DFT results

formula; symmetry; system; theory; remark; surface energy [J/m²]
InCu3Ag2 (010); Cm, No. 8; thickness t = 9.1 Å; optB88-vdW; doubtful: it includes the strain energy of another functional's geometry; 1.34
PdTiSi (001); Pnma, No. 62; thickness t = 3.7 Å; PBEsol; -; 2.34